Computed values

formula	space group	system	theory	result
BaAuGa2	-	(001)-oriented film, about 14 Å thick, orientation given in the ordered crystal's axes, with aluminum in place of the outermost gallium	r2SCAN meta-GGA	density of states within about 0.2 eV of the Fermi energy 0.532 states/eV per atom
Nb2Sn	I4/mmm, no. 139	-	DFT-LDA	density of states within about 0.2 eV of the Fermi energy 0.487 states/eV per atom; ⟨vF⟩ 4.511 10⁵ m/s